DFT results

At the r²SCAN level, the hafnium indium phosphide Hf₂InP (space group R3̄m, no. 166) shows a resistivity–mean free path product along the worst axis of 25.2 ×10⁻¹⁶ Ω m².
According to r²SCAN, Nb3Mo2Au (space group P4/mmm) has a resistivity–mean free path product along the worst axis of 11.1 ×10⁻¹⁶ Ω m².
At the r2SCAN+rVV10 level, the Ba-Pd-Bi compound Ba₃Pd₂Bi₃ (space group Cmcm, no. 63) shows a resistivity–mean free path product along the worst axis of 53.4 ×10⁻¹⁶ Ω m².
According to r²SCAN, Sr3Mg2In4 (space group C2/m) has a resistivity–mean free path product along the worst axis of 36.9 ×10⁻¹⁶ Ω m².
At the r²SCAN level, the La-Ag-Al compound LaAgAl₄ (space group C2/m, no. 12) shows a resistivity–mean free path product along the worst axis of 35.0 ×10⁻¹⁶ Ω m².
According to r²SCAN, the Ru-Cu-Zn compound RuCuZn₄ (space group Cmmm, no. 65) has a resistivity–mean free path product along the worst axis of 21.8 ×10⁻¹⁶ Ω m².
According to r²SCAN, the hafnium molybdenum carbide Hf₂Mo₂C₃ (space group C2/m, no. 12) has a resistivity–mean free path product along the worst axis of 23.6 ×10⁻¹⁶ Ω m².
At the r²SCAN level, the yttrium gallium arsenide Y₁₀Ga₃As₃ (space group P6̄2m, no. 189) shows a resistivity–mean free path product along the worst axis of 65.2 ×10⁻¹⁶ Ω m² and a current spin polarisation P of 42 %.
At the r²SCAN level, the Zr-Pd-In compound ZrPd₃In₂ (space group P4/mmm, no. 123) shows a resistivity–mean free path product along the worst axis of 53.0 ×10⁻¹⁶ Ω m².
At the r²SCAN level, the Co-Ni-Rh compound Co₅Ni₂Rh (space group Pmmn, no. 59) shows a resistivity–mean free path product along the worst axis of 13.2 ×10⁻¹⁶ Ω m² and a current spin polarisation P of 59 %.
At the r²SCAN level, Hf₄AlC₂Bi (space group P6̄m2, no. 187) shows a resistivity–mean free path product along the worst axis of 98.9 ×10⁻¹⁶ Ω m².
At the r²SCAN level, the magnesium palladium antimonide Mg₅Pd₆Sb (space group Cmmm, no. 65) shows a resistivity–mean free path product along the worst axis of 12.9 ×10⁻¹⁶ Ω m².
At the r²SCAN level, La3Co2Zn4 (space group C2/m) shows a resistivity–mean free path product along the worst axis of 36.3 ×10⁻¹⁶ Ω m².
At the r2SCAN+U level, the strontium titanium niobium oxide Sr₃Ti₂NbO₉ (space group P3̄m1, no. 164) shows a resistivity–mean free path product along the worst axis of 24.7 ×10⁻¹⁶ Ω m².
According to r²SCAN, hexagonal FeGe (space group P6/mmm) has a resistivity–mean free path product along the worst axis of 31.6 ×10⁻¹⁶ Ω m².
At the r²SCAN level, the Zr-Nb-Pd compound ZrNb₂Pd₉ (space group I4/mmm, no. 139) shows a resistivity–mean free path product along the worst axis of 43.6 ×10⁻¹⁶ Ω m².
According to r²SCAN, the scandium silver sulfide Sc₂AgS (space group Cmcm, no. 63) has a resistivity–mean free path product along the worst axis of 51.3 ×10⁻¹⁶ Ω m².
According to r²SCAN, the Co-Rh compound CoRh₂ (space group P3̄m1, no. 164) has a resistivity–mean free path product along the worst axis of 18.4 ×10⁻¹⁶ Ω m².
At the r²SCAN level, the Ba-Mg-Zn-In compound Ba₂Mg₄Zn₃In (space group P4̄m2, no. 115) shows a resistivity–mean free path product along the worst axis of 44.2 ×10⁻¹⁶ Ω m² and a current spin polarisation P of -3 %.
According to r²SCAN, the Pt-Cu-Ga compound Pt₄Cu₃Ga (space group P4/mmm, no. 123) has a resistivity–mean free path product along the worst axis of 15.9 ×10⁻¹⁶ Ω m².
According to r²SCAN, BaPt3In2 (space group P6/mmm) has a resistivity–mean free path product along the worst axis of 36.5 ×10⁻¹⁶ Ω m².
At the r²SCAN level, CaHfNbIr2 (space group I-4m2) shows a resistivity–mean free path product along the worst axis of 20.4 ×10⁻¹⁶ Ω m².
At the r²SCAN level, Y2RhAgAl4 (space group Amm2) shows a resistivity–mean free path product along the worst axis of 38.0 ×10⁻¹⁶ Ω m².
At the r²SCAN level, Co5Zn2AlB2 (space group P4/mbm) shows a resistivity–mean free path product along the worst axis of 24.9 ×10⁻¹⁶ Ω m².
According to r²SCAN, the copper germanide Cu₅Ge (space group Cmmm, no. 65) has a resistivity–mean free path product along the worst axis of 9.05 ×10⁻¹⁶ Ω m².
According to r²SCAN, the Ta-Ru-Ir-Ga compound TaRuIrGa (space group I4̄m2, no. 119) has a resistivity–mean free path product along the worst axis of 87.7 ×10⁻¹⁶ Ω m².
At the r²SCAN level, the Ca-Au-In compound Ca₃Au₂In₄ (space group C2/m, no. 12) shows a resistivity–mean free path product along the worst axis of 36.9 ×10⁻¹⁶ Ω m².
According to r²SCAN, Zr₄GeSb (space group P4/mcc, no. 124) has a resistivity–mean free path product along the worst axis of 59.1 ×10⁻¹⁶ Ω m².
According to r2SCAN+rVV10, the In-Sn-Bi compound In₂SnBi (space group Pmmn, no. 59) has a resistivity–mean free path product along the worst axis of 16.6 ×10⁻¹⁶ Ω m².
At the r²SCAN level, Y3PtAg2 (space group P-3m1) shows a resistivity–mean free path product along the worst axis of 17.0 ×10⁻¹⁶ Ω m².
According to r²SCAN, the hafnium gallium arsenide Hf₆GaAs₂ (space group P6̄2m, no. 189) has a resistivity–mean free path product along the worst axis of 86.4 ×10⁻¹⁶ Ω m².
At the r²SCAN level, the Mg-Ir compound MgIr₃ (space group Cmmm, no. 65) shows a resistivity–mean free path product along the worst axis of 8.10 ×10⁻¹⁶ Ω m².